K2MnI2Cl4 (I4/mmm) by PET-OMat-S (machine-learned potential) => formation energy from the elements -1.4 eV per atom
CrIr3 (Pmmn), (001) facet, 9.3 Å thick film by r2SCAN meta-GGA => density of states within about 0.2 eV of the Fermi energy 1.276 states/eV per atom
InBSb2 (P3m1), (11-20) facet, 4.0 Å thick film by r²SCAN+D3(BJ) => CBM depth below vacuum 4.2 eV
TaNbC (P3m1) by r2SCAN meta-GGA (remark: doubtful) => average electron speed at the Fermi level 3.825 10⁵ m/s
MgY2CoO6 (R-3), (11-20) facet, 5.4 Å thick film by PBEsol+DMFT => long-time d-shell moment in the paramagnet (maximum over sites) 2.806 Bohr magnetons, maximum short-time (τ = 0) d-shell moment 2.967 Bohr magnetons
SrMgAu2Ge2 (C2/m), In_Au defect, 1/8 substitution by DFT (PBEsol) => density of states within about 0.4 eV of the Fermi energy 0.376 states/eV per atom
TiV (P4/nmm), Nb_Ti defect, 1/16 substitution by r2SCAN meta-GGA => density of states within about 0.4 eV of the Fermi energy 1.470 states/eV per atom
Cu2ZnGeTe4 (I-42m), vanadium on the Zn site, 1/5 substitution by SCAN0 (remark: doubtful) => computed width of the largest electronic gap close to EF 0.724 eV, computed HOMO-LUMO energy gap ΔEHL 0.724 eV, total spin magnetic moment of the cell 1 Bohr magnetons